DFT results

DFT-PBEsol run on TiTaCo4Ni2 (space group Pmm2), on the lattice of TiTaCo4Pt2 finished: density of states within about 0.2 eV of the Fermi level = 0.818 states/eV per atom, spin polarisation near the Fermi level = -75.18 %, largest spin moment on one atom = 1.084 μB, magnetocrystalline anisotropy (positive for an easy axis) = -0.017 meV/atom, magnetocrystalline anisotropy per volume (positive for an easy axis) = -0.216 MJ/m³, orbital moment of the most magnetic element = 0.042 μB
r²SCAN+D3(BJ)+SOC run on A15 V₃Pd (space group Pm3̄n), uniaxial strain ∥ [111]: +1% finished: density of states within about 0.2 eV of the Fermi level = 1.486 states/eV per atom, energy relative to the unstrained cell = 0.786 meV/atom, uniaxial stress, positive in tension = 1.896 GPa